Computed values

1. gray Se, +1.5% uniaxial deformation along [11-20]: vdW-DF2 frequency of the lowest Γ-point optical mode (negative values denote imaginary frequencies) 95.17 cm^-1
2. AuTa4 in I4/m, no. 87: DFT (PBEsol) frequency of the lowest Γ-point optical mode (negative values denote imaginary frequencies) 100.9 cm^-1